Calculated properties

DFT-PBEsol predicts that Cl substituting for Si at the coincidence interface of Si-terminated NiSi2(111) with O-terminated α-quartz SiO2(0001) (one solute atom per 0.88 nm², matched at 7:4 surface cells, rotated by 19.1°, SiO2 strained by 2.4% and 2.4%) (remark: not checked against measurements; an idealized interface, with no sites tried inside the SiO2; the partner has distorted; the solute relaxes over 1 Å off that site) has a segregation energy from a substitutional site in bulk NiSi2 (negative if bound) (most stable site) of -2.75 eV.

DFT-r2SCAN predicts that Cu substituting for Si at the Σ3 (111)[1-10] symmetric tilt grain boundary in fluorite NiSi2 (substituting on the most open Si site, one solute atom per 0.88 nm²) (remark: not checked against measurements) has a segregation energy from a substitutional site in bulk NiSi2 (negative if bound) of 1.98 eV.